Simulation summary

1. tetragonal B1 La1 N1 Pt1 (P4/nmm): r2SCAN wavelength of the reflectance dip 560 nm, reflectance at the dip minimum 25 %
2. Li16Nb2ON8 (R-3): r2SCAN Vzz(Nb) 1.05 ×10²¹ V/m², asymmetry parameter of the electric field gradient at Nb 0.00, size of the Nb NMR quadrupolar coupling CQ 8.10 MHz, highest Nb NQR frequency 1.35 MHz, Vzz(O) -0.83 ×10²¹ V/m², asymmetry parameter of the electric field gradient at O 0.00